Calculated properties

According to DFT (PBEsol), the rhombohedral PtMnF6(10-10) surface (space group R-3) (4.5 Å thick) (remark: not the ground state) has a largest spin moment on one atom of 3.091 μB. At the DFT (r2SCAN) level, Re substituting for Sn in Ca2SnO4 (space group Pbam, no. 55) (1 of 4 replaced) (remark: doubtful) shows a largest spin moment on one atom of 1.742 μB.